[r2SCAN+rVV10] antipolar Pbca Hf0.5Zr0.5O2 (001) slab in vacuum (6 cation layers), Miller indices referred to a 10.0 × 5.2 × 5.1 Å cell, alternating Hf and Zr planes, under -3% biaxial strain, clean surfaces (remark: not checked against measurements; the k-mesh can miss a band edge): VBM depth below the mean vacuum level of the two faces = 6.88 eV, mean electron affinity of the two faces = 3.05 eV, calculated bandgap energy (counting any surface states) = 3.83 eV